Simulation summary

orthorhombic Fe5CoMn6 (space group Immm); GGA-PBEsol (remark: doubtful); average DOS within approximately ±0.4 eV of the Fermi level: 1.208 states/eV per atom; spin polarization P close to the Fermi level: 23.91 %; highest spin magnetic moment among all atomic sites: 1.349 μB
monoclinic Mn3Pd7 (space group C2/m), spins ferromagnetic; r²SCAN; average DOS within approximately ±0.4 eV of the Fermi level: 0.571 states/eV per atom; spin polarization P close to the Fermi level: -7.92 %; highest spin magnetic moment among all atomic sites: 4.147 μB